Q: What does HSE06 on r2SCAN+rVV10 geometries give for Mg-doped, O-deficient tetragonal Hf0.5Zr0.5O2 (P42/nmc) with Mg on 6.25% of cation sites and compensating vacancies on 3.12% of O sites (epitaxially strained to the (001) plane of the polar phase at +2% biaxial strain, in its own lowest-energy orientation, single Hf15Zr15Mg2O62 SQS) (remark: not checked against measurements; the tetragonal cell is distorted, and is tetragonal only on average)?
A: The calculated band gap (counting any defect levels) is 5.8 eV.

Task: estimate the HSE06 result for a Zr atom (bonded to 6 O at 2.04 to 2.25 Å; 2.3 Å from the defect's centre; 1.0 Å into the orthorhombic Hf0.5Zr0.5O2 from the interface) at an O vacancy (charge -1; spin moment 1 μB; 0.3 Å into the orthorhombic Hf0.5Zr0.5O2 from the interface) in a stack of amorphous SiO2 with an orthorhombic Hf0.5Zr0.5O2(100) overlayer (remark: one small model of the interface; the alloy is an ordered stand-in).
Answer: intrinsic-atomic-orbital (IAO) charge of Zr (ground state) 1.49 e

Q: What does r²SCAN give for an O atom (bonded to 1 Ga and 3 Zn; 3.26 Å from the defect) at interstitial H (charge -1; as H on metal; nearest metals Zn at 1.6 Å, Zn at 1.7 Å, Zn at 3.2 Å, Zn at 3.2 Å and Zn at 3.2 Å) in amorphous Ga-Zn mixed oxide with a molar Ga-to-Zn ratio of 1:5 (remark: such values missed their lab check; a learned potential made the glass; usually not the lowest form at this charge)?
A: The quadrupole coupling C_Q of ¹⁷O is 2.54 MHz and the field-gradient asymmetry η is 0.87.

Q: What does detailed balance with unit sticking on optB88-vdW//rev-vdW-DF2 give for SiFI3 adspecies on the Si-terminated (011) surface of PtSi (cell axes b < a < c) (remark: the same calculation in rev-vdW-DF2 missed its lab check on binding energies; a pose with a barely broken bond is lower; some starts fell apart, so it may be short-lived)?
A: The log10 of the desorption rate constant in s⁻¹ (200 °C) is 9.8, the log10 of the desorption rate constant in s⁻¹ (300 °C) is 11.0 and the log10 of the desorption rate constant in s⁻¹ (400 °C) is 11.9.

Task: estimate the CCSD(T)//PBE0-D3(BJ) result for the gas-phase reaction HfCl3(O2CH) → HfHCl3 + CO2 (remark: not checked against measurements).
Answer: reaction enthalpy at 298 K 185.2 kJ/mol

Q: What does r2SCAN-D4//ωB97X-D3(BJ) give for the gas-phase abstraction Ru(PhEt)(chd) + CH3 → Ru(cyclo[C(CHCH3)CHCHCHCHCH])(chd) + CH4 (PhEt: ethylbenzene, chd: 1,3-cyclohexadiene) (remark: the same calculation in ωB97M-V missed its lab check on transition metals' reaction enthalpies)?
A: The reaction enthalpy at 298 K is -69.7 kJ/mol.

Task: estimate the r2SCAN on HSE06 geometries result for a missing Zr atom (v_Zr) in ordered Hf0.5Zr0.5O2 [Pc] (polar orthorhombic phase, Hf and Zr in alternate (001) planes, charge -1, spin 1/2, about C1 symmetry, nucleus: Hf with 7 O at 2.06 to 2.38 Å, 3.23 Å from the atom with the most spin) (remark: the state is in doubt).
Answer: net spin on the atom (in its Voronoi cell) -0.003 electrons

Task: estimate the RPBE result for an interstitial hydrogen impurity at a Σ5 [001](310) symmetric tilt boundary in NiAl (CsCl structure) (with 1.29 solute atoms per square nanometre) (remark: not checked against measurements).
Answer: segregation energy from the same sort of site in bulk NiAl (negative if bound) (most stable site) -0.69 eV

Q: What does rev-vdW-DF2 give for CHNC(CH3)NC* → CNC(CH3)NC* + H* on Ru(10-15) (remark: this method missed its lab check)?
A: The activation barrier from the adsorbed reactant is 0.51 eV.

Task: estimate the B2GP-PLYP-D3(BJ)//ωB97X-D3(BJ) result for gaseous RhO (name: rhodium monoxide) (remark: not checked against measurements).
Answer: vertical ionization energy 8.89 eV, adiabatic ionization energy 8.68 eV, vertical electron affinity 1.44 eV, adiabatic electron affinity 1.45 eV and anion vertical detachment energy 1.45 eV

Task: estimate the r2SCAN+rVV10 result for the reaction MoOCl4 → MoOCl4* (with its Mo=O added across a bond of the surface's Si, which opens) on amorphous SiO2 functionalized with 4.1 Si-CH3 groups per square nanometer (in-plane cell area 1.45 nm²) (remark: an unconfirmed saddle; one patch of a glass that a learned potential made; the slab may have a lower form).
Answer: Mo-O distance at the transition state (a bond that the reaction forms) 2.28 Å, O-Si distance at the transition state (a bond that the reaction forms) 1.87 Å, O-Si distance at the transition state (a bond that the reaction breaks) 1.83 Å and lower bound on the transition state's imaginary frequency 44 cm-1

Q: What does transition-state theory on ωB97M-V//r2SCAN+rVV10 give for the reaction Si2H5* → SiH* + SiH4(g) (elimination from an adsorbed fragment; the group's SiH3 leaves with one of its own H atoms) at the two atoms of one dimer (Ge-Si2H5 and Ge-H) on otherwise H-covered Ge(001)-2×1 (2.56 nm² cell) (remark: not checked against measurements; the products lie above the transition state)?
A: The log10 of the rate constant of crossing the barrier in s⁻¹ (from the start of the path, 300 °C) is -2.0, the log10 of the rate constant of crossing the barrier in s⁻¹ (from the start of the path, 400 °C) is 0.3 and the log10 of the rate constant of crossing the barrier in s⁻¹ (from the start of the path, 500 °C) is 2.0.

Task: estimate the RPBE//r2SCAN+rVV10 result for the reaction Hf* + 4 F* + CH4(g) → Hf vacancy + HfF3(CH3)(g) + HF(g) at a top Hf atom (originally bonded to 6 F) on HfF4 surface with (100) orientation (1.52 nm² slab cell) (remark: r2SCAN+rVV10 missed its lab check on which materials etch).
Answer: overall reaction energy per atom removed 3.00 eV

Task: estimate the PBEsol on r2SCAN+rVV10 geometries result for a rutile cell of 8 TiO2 formula units with 2 Ti replaced with Sc and 1 O atom removed (lowest arrangement found, (110) film clamped to the lattice of RuO2, space group Imm2, the ideal rutile cell's axes a ≤ b) (remark: not checked against measurements; for one orientation of the dopants).
Answer: mean Born effective charge of O along a -2.67 e, mean Born effective charge of O along b -2.67 e and mean Born effective charge of O along c -3.04 e

Q: What does r2SCAN ΔSCF on r2SCAN+rVV10 geometries give for a surface Si atom (bonded to 2 Si and Ge, and to F of the adsorbate; 2.9 Å below the adsorbate-free surface's top heavy atom) beside reacted ClF3 (split into Cl (on Si) and 3 × F (on Si)) on hydrogen-passivated Si0.5Ge0.5(100)-2×1 surface (one H on each dimer atom) (coverage 0.82 × 10¹⁴ cm⁻²) (remark: one random arrangement of the alloy; other products may be lower)?
A: The core-level Si 2p3/2 binding energy (from the vacuum level of the adsorbate-free surface, calibrated to one measured line) is 104.99 eV, the core-level Si 2p3/2 binding-energy shift (relative to the substrate's own line) is 1.04 eV, the initial-state part of the Si 2p3/2 shift (relative to the substrate's own line) is 0.68 eV and the final-state (screening) part of the Si 2p3/2 shift (relative to the substrate's own line) is 0.36 eV.

Q: What does r2SCAN+rVV10 give for an unsupported (100) nanosheet comprising 8 cationic layers of t-HfO2 (P42/nmc) (3.6 x 3.6 x 5.2 Å reference cell for hkl, uncovered surfaces) (remark: not checked against measurements)?
A: The energy of the crystal that it was cut from relative to the bulk monoclinic (P21/c) phase is 127.8 meV per cation.